At the r²SCAN level, InGa6P5As2 (space group R3m) (-2.25% uniaxial strain along [11-20]) shows an energy relative to the unstrained cell of 4.618 meV/atom and a uniaxial stress, positive in tension of -3.069 GPa.

According to r2SCAN+rVV10, chalcopyrite InAgTe$_{2}$ (+0.75% strain applied along the [110] axis) has an energy relative to the unstrained cell of 0.224 meV/atom and a uniaxial stress, positive in tension of 0.286 GPa.

At the MS1 level, ZnMgS$_{2}$ (space group I$\bar{4}$2d) (+3% strain applied along the [110] axis) shows an energy relative to the unstrained cell of 4.216 meV/atom and a uniaxial stress, positive in tension of 2.208 GPa.

According to GGA-PBEsol, Zn$_{3}$CdSe$_{3}$Te (space group Cm) (+1.5% strain applied along the [001] axis) has an energy relative to the unstrained cell of 1.014 meV/atom and a uniaxial stress, positive in tension of 0.870 GPa.

According to EAM (force field), Ta (space group Im$\bar{3}$m) (uniaxially strained by +2% along [001], zero transverse strain) has an energy relative to the unstrained cell of 6.514 meV/atom and a uniaxial stress, positive in tension of 6.245 GPa.

According to r²SCAN, CaAl2Te4 (space group P4/nbm) (+0.5% biaxial strain in the (001) plane) has an energy relative to the unstrained cell of 0.282 meV/atom and a mean in-plane stress, positive in tension of 0.279 GPa.

At the rVV10 level, CdIn$_{2}$F$_{4}$ (space group I4/mmm) (+3.6% (001) biaxial strain, out-of-plane dimension fixed) shows an energy relative to the unstrained cell of 14.64 meV/atom and a mean in-plane stress, positive in tension of 3.438 GPa.

According to MS1, Ag3AlGa2O6 (space group C2/m) (-1% uniaxial strain along [001]) has an energy relative to the unstrained cell of 0.917 meV/atom and a uniaxial stress, positive in tension of -1.984 GPa.

According to LDA, CdCu$_{2}$SiS$_{2}$Te$_{2}$ (space group C2) (uniaxially strained by +2% along [001], zero transverse strain) has an energy relative to the unstrained cell of 2.638 meV/atom and a uniaxial stress, positive in tension of 1.882 GPa.

According to PET-OMAD-S+D3(BJ) (machine-learned potential), AlGaSb$_{2}$ (space group P3m1) (uniaxially strained by +2% along [0001], zero transverse strain) has an energy relative to the unstrained cell of 3.533 meV/atom and a uniaxial stress, positive in tension of 2.025 GPa.

At the r²SCAN level, Al$_{4}$In$_{2}$P$_{3}$As$_{3}$ (space group P3m1) ((0001) biaxial strain, ε = +1%) shows an energy relative to the unstrained cell of 2.348 meV/atom and a mean in-plane stress, positive in tension of 1.584 GPa.

At the GGA-PBEsol level, In$_{4}$CdP$_{4}$Se (space group R3m) (under +1.2% shear between [1$\bar{1}$00] and [11$\bar{2}$0]) shows an energy relative to the unstrained cell of 0.371 meV/atom and a shear stress of 0.383 GPa.